formula, case, method, remark, ⁷¹Ga quadrupole coupling constant (C_Q) [MHz], ηQ
low-density a-InGaZnO4 (ρ = 5.53 g/cm³), "Ga atom (bonded to 5 O; 3.69 Å from the defect) at interstitial H (charge -1; as a hydroxyl; nearest metals Zn at 2.3 Å, Zn at 2.4 Å, Ga at 3.0 Å, In at 3.0 Å and Zn at 3.0 Å)", r2SCAN meta-GGA, "such values missed their lab check; a learned potential made the glass; metals trap two of the electrons, and in HSE06 such forms are almost never as stable as charge +1; includes a lasting rearrangement of the glass", -5.8, 0.74